| Compound | Space group | System | Theory | Result |
|---|---|---|---|---|
| Al₄TeSeS₂ | Cm | - | r2SCAN+D3(BJ) | onset of strong absorption (10 per μm) 2.959 eV; reflectance at 589 nm 22.81 %; refractive index at 589 nm 2.828; extinction coefficient at 589 nm 0.019; refractive index at 193 nm 2.069; extinction coefficient at 193 nm 2.466 |
| Cd2HfTiO6 | R3 | - | DSH | onset of strong absorption (10 per μm) 5.679 eV; reflectance at 589 nm 11.64 %; refractive index at 589 nm 2.036; extinction coefficient at 589 nm 0.000; refractive index at 193 nm 2.497; extinction coefficient at 193 nm 1.173 |
| NaSbSe₂ | C2/m | - | CAM-B3LYP | onset of strong absorption (10 per μm) 4.229 eV; reflectance at 589 nm 23.23 %; refractive index at 589 nm 2.861; extinction coefficient at 589 nm 0.000; refractive index at 193 nm 2.703; extinction coefficient at 193 nm 3.280 |
| FrAg₃S₂ | P3̄m1 | - | r2SCAN meta-GGA | onset of strong absorption (10 per μm) 2.844 eV; reflectance at 589 nm 17.34 %; refractive index at 589 nm 2.427; extinction coefficient at 589 nm 0.000; refractive index at 193 nm 1.296; extinction coefficient at 193 nm 0.924 |
| VS2H | R3m | - | vdW-DF2 | onset of strong absorption (10 per μm) 1.881 eV; reflectance at 589 nm 54.94 %; refractive index at 589 nm 5.837; extinction coefficient at 589 nm 2.250; refractive index at 193 nm 0.861; extinction coefficient at 193 nm 1.511 |
| Zr₃Pd₃GeSi₂ | Imm2 | - | GGA-PBEsol | onset of strong absorption (10 per μm) 1.515 eV; reflectance at 589 nm 52.46 %; refractive index at 589 nm 5.336; extinction coefficient at 589 nm 2.179; refractive index at 193 nm 1.950; extinction coefficient at 193 nm 2.786 |
| Zn₆Cd₂SeTe₇ | Pmm2 | - | M08-SO | onset of strong absorption (10 per μm) 4.261 eV; reflectance at 589 nm 18.75 %; refractive index at 589 nm 2.528; refractive index at 193 nm 3.544 |
| Mo₃WS₄Se₄ | Pm | - | r2SCAN+D3(BJ) | onset of strong absorption (10 per μm) 1.842 eV; reflectance at 589 nm 40.08 %; refractive index at 589 nm 4.396; extinction coefficient at 589 nm 0.480; refractive index at 193 nm 1.636; extinction coefficient at 193 nm 2.345 |
| Li₂Cu₆ZrTiTe₈ | F4̄3m | - | r2SCAN meta-GGA | onset of strong absorption (10 per μm) 1.873 eV; reflectance at 589 nm 36.79 %; refractive index at 589 nm 3.771; extinction coefficient at 589 nm 1.049; refractive index at 193 nm 2.039; extinction coefficient at 193 nm 1.708 |
| Rb₂CuAuCl₆ | I4/mmm | - | LC-ωPBE | onset of strong absorption (10 per μm) 5.560 eV; reflectance at 589 nm 12.85 %; refractive index at 589 nm 2.118; extinction coefficient at 589 nm 0.000; refractive index at 193 nm 2.784; extinction coefficient at 193 nm 2.469 |
| LiRhSe₂ | P3̄m1 | neutral Arᵢ, 36-atom host supercell | rVV10 | onset of strong absorption (10 per μm) 0.780 eV; reflectance at 589 nm 48.83 %; extinction coefficient at 589 nm 2.657; refractive index at 193 nm 1.675 |
| Li₄Zn₂SiGeS₈ | C2 | - | GGA-PBEsol | onset of strong absorption (10 per μm) 3.340 eV; reflectance at 589 nm 18.57 %; refractive index at 589 nm 2.515; extinction coefficient at 589 nm 0.000; refractive index at 193 nm 2.347; extinction coefficient at 193 nm 1.604 |
| BaYAgTe₃ | Cmcm | - | r2SCAN meta-GGA | onset of strong absorption (10 per μm) 2.589 eV; reflectance at 589 nm 29.34 %; refractive index at 589 nm 3.356; extinction coefficient at 589 nm 0.144; refractive index at 193 nm 1.526; extinction coefficient at 193 nm 1.881 |
| SrPb₃Ba₂B₂N₆ | I4mm | - | GGA-PBEsol | onset of strong absorption (10 per μm) 1.747 eV; reflectance at 589 nm 36.40 %; refractive index at 589 nm 3.800; extinction coefficient at 589 nm 0.926; refractive index at 193 nm 1.580; extinction coefficient at 193 nm 1.143 |
| Mg₃ZnCd₂S₄Se₂ | P1 | - | GGA-PBEsol | onset of strong absorption (10 per μm) 3.430 eV; reflectance at 589 nm 21.29 %; refractive index at 589 nm 2.712; extinction coefficient at 589 nm 0.038; refractive index at 193 nm 2.208; extinction coefficient at 193 nm 1.731 |
| Li₃BiO₄ | Fmmm | - | DD-r2SCANH | onset of strong absorption (10 per μm) 3.500 eV; reflectance at 589 nm 13.17 %; refractive index at 589 nm 2.139; extinction coefficient at 589 nm 0.000; refractive index at 193 nm 1.880; extinction coefficient at 193 nm 0.780 |
| SrHfO₃ | P4/mbm | - | HSE06 hybrid DFT | onset of strong absorption (10 per μm) 5.636 eV; reflectance at 589 nm 12.20 %; refractive index at 589 nm 2.073; extinction coefficient at 589 nm 0.000; refractive index at 193 nm 2.721; extinction coefficient at 193 nm 0.568 |
| Na₅AgAs₂ | C2/m | - | HSE06 hybrid DFT | onset of strong absorption (10 per μm) 2.035 eV; reflectance at 589 nm 32.24 %; refractive index at 589 nm 3.522; extinction coefficient at 589 nm 0.585; refractive index at 193 nm 1.007; extinction coefficient at 193 nm 1.762 |
| Lu₃ScIn₂F₁₄ | Imm2 | - | HSE06 hybrid DFT | onset of strong absorption (10 per μm) 5.550 eV; reflectance at 589 nm 5.846 %; refractive index at 589 nm 1.638; extinction coefficient at 589 nm 0.000; refractive index at 193 nm 1.765; extinction coefficient at 193 nm 0.942 |
| CsTlK2S2 | Pmn21 | - | WC | onset of strong absorption (10 per μm) 2.296 eV; reflectance at 589 nm 25.00 %; refractive index at 589 nm 2.990; extinction coefficient at 589 nm 0.159; refractive index at 193 nm 1.489; extinction coefficient at 193 nm 1.015 |
| Cs₄RhO₄ | C2/m | - | r2SCAN meta-GGA | onset of strong absorption (10 per μm) 1.943 eV; reflectance at 589 nm 23.15 %; refractive index at 589 nm 2.612; extinction coefficient at 589 nm 0.740; refractive index at 193 nm 1.724; extinction coefficient at 193 nm 0.938 |
| SnSiC₄N₈ | P4̄3m | - | B3PW91 | onset of strong absorption (10 per μm) 6.540 eV; reflectance at 589 nm 4.399 %; refractive index at 589 nm 1.531; extinction coefficient at 589 nm 0.000; refractive index at 193 nm 2.297; extinction coefficient at 193 nm 0.029 |
| Ir₂BiSbSe₂ | P2₁ | - | GGA-PBEsol | onset of strong absorption (10 per μm) 1.401 eV; reflectance at 589 nm 52.56 %; refractive index at 589 nm 4.952; extinction coefficient at 589 nm 2.515; refractive index at 193 nm 1.530; extinction coefficient at 193 nm 2.444 |
| YMoN₃ | C2/c | - | MN15-L | onset of strong absorption (10 per μm) 2.777 eV; reflectance at 589 nm 26.21 %; refractive index at 589 nm 3.098; extinction coefficient at 589 nm 0.000; refractive index at 193 nm 2.223; extinction coefficient at 193 nm 1.607 |